Q: What does DFT (r2SCAN) give for CaYCu2Ga4 in Amm2?
A: The reflectivity for light of wavelength 450 nm is 53 %, the reflectivity for light of wavelength 550 nm is 58 %, the reflectivity for light of wavelength 633 nm is 60 % and the reflectivity for light of wavelength 650 nm is 60 %.

Task: estimate the r2SCAN+U result for CrTiF6 in C2/m.
Answer: total magnetic moment per atom 0.5 μB/atom